First-principles data

r²SCAN+rVV10 run on Li3Cd28VSe32 (#215) finished: B0 = 47 GPa